Calculated properties

According to DFT-PBEsol, the (11-20) surface of Mn2FeCo (space group R3m) (7.3 Å film) (remark: doubtful: the cells may be in different spin or electronic states, so their differences needn't come from the stated change) has a density of states within about 0.2 eV of the Fermi level of 1.279 states/eV per atom and a spin polarisation near the Fermi level of -4.81 %.

According to TASK, PdAuCu3 (001) (space group C2/c) (8.7 Å film) has a density of states within about 0.2 eV of the Fermi level of 0.265 states/eV per atom.

According to DFT-PBEsol, WMn2Ga (space group Fm-3m) has a density of states within about 0.2 eV of the Fermi level of 0.788 states/eV per atom, a mean Fermi velocity of 2.153 10⁵ m/s, a spin polarisation near the Fermi level of -66.18 % and a largest spin moment on one atom of 0.559 μB.

According to DFT-r2SCAN, HfNb2C3 (10-10) (space group P-3m1) (5.5 Å film) has a density of states within about 0.2 eV of the Fermi level of 0.586 states/eV per atom.

According to DFT-r2SCAN, FeIrGa (10-10) (space group P-62m) (10.3 Å film) has a density of states within about 0.2 eV of the Fermi level of 0.550 states/eV per atom, a spin polarisation near the Fermi level of -24.65 % and a largest spin moment on one atom of 3.299 μB.

According to HSEsol, the (001) surface of Ta (space group Im-3m) (14.8 Å film) has a density of states within about 0.2 eV of the Fermi level of 0.796 states/eV per atom.

At the DFT-HSE06 level, a (100)-oriented slab of ScAgGa (about 9 Å thick ({11-20} on the underlying hexagonal axes), with Au for the outermost Ag) shows a density of states within about 0.2 eV of the Fermi level of 0.454 states/eV per atom.

At the vdW-DF2 level, LaSc2Ga4 (space group Immm) shows a density of states within about 0.2 eV of the Fermi level of 0.620 states/eV per atom.

According to HISS, TaMoSi (010) (space group Ima2) (12.0 Å film) has a density of states within about 0.2 eV of the Fermi level of 0.402 states/eV per atom.

According to DFT-HSE06, Ti2In3 (110) (space group P4/m) (9.5 Å film) has a density of states within about 0.2 eV of the Fermi level of 0.621 states/eV per atom.

According to rMS-RPBEl, the (100) surface of La4InTe3 (space group I4/mmm) (16.0 Å film) has a density of states within about 0.2 eV of the Fermi level of 0.441 states/eV per atom.

At the DFT-PBEsol level, TiPd4 (001) (space group I4/m) (5.8 Å film) shows a density of states within about 0.2 eV of the Fermi level of 0.730 states/eV per atom.

According to DFT (LDA), ZrSb (010) (space group Cmcm) (15.6 Å film) has a density of states within about 0.2 eV of the Fermi level of 0.768 states/eV per atom.

At the r2SCAN+SOC level, LaZnSi (11-20) (space group P-6m2) (4.2 Å film) shows a density of states within about 0.2 eV of the Fermi level of 1.073 states/eV per atom.

According to DFT-HSE06, Sc2RhPd (110) (space group P4/mmm) (9.0 Å film) has a density of states within about 0.2 eV of the Fermi level of 0.576 states/eV per atom.

At the DFT-r2SCAN level, NbRuCo (11-20) (space group P6_3/mmc) (8.4 Å film) shows a density of states within about 0.2 eV of the Fermi level of 0.746 states/eV per atom.

At the r2SCAN+SOC level, the (11-20) surface of WTiSiC3 (space group P3m1) (9.5 Å film) shows a density of states within about 0.2 eV of the Fermi level of 0.292 states/eV per atom.

According to BEEF-vdW, HfPtPd2 (100) (space group I4/mmm) (7.9 Å film) has a density of states within about 0.2 eV of the Fermi level of 0.326 states/eV per atom.

According to DFT-HSE06, Co8In (001) (space group I4/mmm) (3.6 Å film) (remark: doubtful: the cells may be in different spin or electronic states, so their differences needn't come from the stated change) has a density of states within about 0.2 eV of the Fermi level of 0.244 states/eV per atom, a spin polarisation near the Fermi level of 4.09 % and a largest spin moment on one atom of 2.120 μB.

At the v2-sregTM level, VTc (110) (space group Pm-3m) (4.2 Å film) shows a density of states within about 0.2 eV of the Fermi level of 1.113 states/eV per atom.

At the DFT-r2SCAN level, Y3Cu2In3 (10-10) (space group P-62m) (12.9 Å film) shows a density of states within about 0.2 eV of the Fermi level of 0.772 states/eV per atom.

According to DFT-PBEsol, Zr4CN (110) (space group I4_1md) (5.4 Å film) has a density of states within about 0.2 eV of the Fermi level of 0.889 states/eV per atom.

At the DFT-HSE06 level, Pt3Sn2 (001) (space group Pnma) (8.8 Å film) (remark: doubtful) shows a density of states within about 0.2 eV of the Fermi level of 0.432 states/eV per atom.

At the DFT-r2SCAN level, AuZn (space group P213) (remark: doubtful) shows a density of states within about 0.2 eV of the Fermi level of 0.243 states/eV per atom.